Simulation summary

## Ta8CoNi3 (P422)
DFT (PBE) results
heat of formation: -0.24 eV atom⁻¹

## ordered In0.125Ga0.125Al0.75 (Immm)
DFT (PBE) results
remark: doubtful: it includes the strain energy of another functional's geometry
heat of formation: 0.09 eV atom⁻¹

## BaHfTe$_3$ (Pnma, no. 62)
DFT (PBEsol) results
heat of formation: -1.15 eV atom⁻¹

## Nb$_2$CN (Amm2, no. 38)
PET-MAD-S 1.6 (machine-learned potential) results
heat of formation: -0.92 eV atom⁻¹

## WMo$_2$Si$_6$ (C222, no. 21)
DFT (PBEsol) results
heat of formation: -0.51 eV atom⁻¹

## Na2CuAgCo4O8 (P-1)
revPBE results
heat of formation: -0.87 eV atom⁻¹

## CaMg$_2$S$_3$O$_{12}$ (P6$_3$/m, no. 176)
MACE-MPA-0 (machine-learned potential) results
heat of formation: -2.21 eV atom⁻¹

## KCo2In9 (P6/mmm)
DFT (PBEsol) results
heat of formation: -0.10 eV atom⁻¹

## ScNbSi2 (Pmc21)
DFT (PBE) results
heat of formation: -0.73 eV atom⁻¹

## Na$_4$PdPtAs$_4$ (C2/m, no. 12)
MACE-MPA-0 (machine-learned potential) results
heat of formation: -0.44 eV atom⁻¹

## Li3Ga2AlO6 (C2/m)
DFT (PBEsol) results
heat of formation: -2.32 eV atom⁻¹

## CoPt2NiSi2 (R3m)
MACE-MPA-0 (machine-learned potential) results
heat of formation: -0.49 eV atom⁻¹

## In$_5$P$_2$As$_3$ (R3m, no. 160)
r2SCAN meta-GGA results
remark: doubtful: it includes the strain energy of another functional's geometry
heat of formation: -0.38 eV atom⁻¹

## Ba2Sr2HfNbTi2O12 (P-4m2)
DFT (PBE) results
remark: doubtful: it includes the strain energy of another functional's geometry
heat of formation: -3.20 eV atom⁻¹

## TiAs (titanium arsenide) (P6$_3$/mmc, no. 194)
DFT (PBE) results
heat of formation: -0.93 eV atom⁻¹

## SnSiO4 (Fmmm)
DFT (PBE) results
remark: doubtful: it includes the strain energy of another functional's geometry
heat of formation: -1.91 eV atom⁻¹